DFT results

* Nb(310) surface: r²SCAN surface energy 2.4 J m-2 [expt.: Nb (Im-3m): mean surface energy 2.1 J/m² (high temperature, near melting point)]
* Mg₃Ag₂Hg in P3̄m1: r²SCAN+rVV10 (remark: 68% if the elements aren't told apart) proportion of the equilibrium particle surface occupied by the dominant facet type 38 %